Compound, Symmetry, Method, Lowest optical-branch frequency at the BZ center (negative for an imaginary mode) [cm^-1]
Ba2SrTaO6, C2/m, SevenNet-0 (machine-learned potential), 43.14
MgYSc4, P4/mmm, PET-OMat-S (machine-learned potential), 77.86
Ta5Co, Cmmm, EAM (force field), 36.57
CN3Ti2Zr2, R3m, PET-OMat-S (machine-learned potential), 115.0
ordered W0.75Mo0.25N, Pmn21, PET-OMat-S (machine-learned potential), 80.81
InScYZn, F-43m, PBEsol, 116.9
Ag3Al2Au3, P-62m, EAM (force field), 29.96
Mg3S5SeZn3, Cm, PET-OMat-S (machine-learned potential), 69.58
FeSSe, P213, PET-OMat-S (machine-learned potential), 155.2
ordered Mg0.4Cd0.4Zn0.2S, Imm2, MACE-MPA-0+D3(BJ) (machine-learned potential), 38.36
Ag2Al2Cu, R3m, PBEsol, 58.09
Pt5Sc2Zn, Pbam, MACE-MPA-0 (machine-learned potential), 49.06
C2HfIn2V3, P3m1, PET-MAD-S 1.6 (machine-learned potential), 62.59
NTaW, P4/nmm, SevenNet-0 (machine-learned potential), 80.95
Ni2SiZr, P63/mmc, PBEsol, 136.2
AsC2SbTa4, P-6m2, SevenNet-0 (machine-learned potential), 39.03